Task: estimate the vdW-DF-cx result for Bi2IBr (space group C2/m) (remark: doubtful: it includes the strain energy of another functional's geometry).
Answer: ΔH_mix relative to BiI (C2/m) and BiBr (C2/m) 3.410 meV per atom